First-principles data

1. rhombohedral KSrPd3Au intermetallic [R3m, no. 160]: r2SCAN formation energy -0.5 eV per atom
2. CaTc2P2 [I4/mmm]: r2SCAN density 5.98 g/cm³, energy above competing phases -34 meV/atom, cohesive energy 5.13 eV/atom, states at Fermi level 0.64 per eV per atom